{"compound": "Ag1 Cs3 Ga1 Sb3 Zn1", "space_group": "Pmn2₁, #31", "method": "r²SCAN", "electric field gradient Vzz at the Ga site [10²¹ V/m²]": 2.55, "EFG asymmetry parameter η at Ga": 0.87, "⁶⁹Ga NQR frequency [MHz]": 5.90, "⁶⁹Ga quadrupole coupling constant [MHz]": 10.56}
{"compound": "Ba8 Cu1 Ga2 N8 Zn1", "space_group": "Pmmm, #47", "method": "r²SCAN", "electric field gradient Vzz at the Ga site [10²¹ V/m²]": -24.25, "EFG asymmetry parameter η at Ga": 0.23, "⁶⁹Ga NQR frequency [MHz]": 50.56, "⁶⁹Ga quadrupole coupling constant [MHz]": 100.26}
{"compound": "Cs3 Ga2 Sb3", "space_group": "P-62m, #189", "system": "element: Ga", "method": "r2SCAN+rVV10", "electric field gradient Vzz at the Ga site [10²¹ V/m²]": 14.66, "EFG asymmetry parameter η at Ga": 0.00, "⁶⁹Ga quadrupole coupling constant [MHz]": 60.63, "⁶⁹Ga NQR frequency [MHz]": 30.31}
{"compound": "Ba16 Cu1 Ga4 N16 Zn3", "space_group": "Imm2, #44", "method": "r²SCAN", "electric field gradient Vzz at the Ga site [10²¹ V/m²]": -21.66, "EFG asymmetry parameter η at Ga": 0.50, "⁶⁹Ga NQR frequency [MHz]": 46.62, "⁶⁹Ga quadrupole coupling constant [MHz]": 89.56}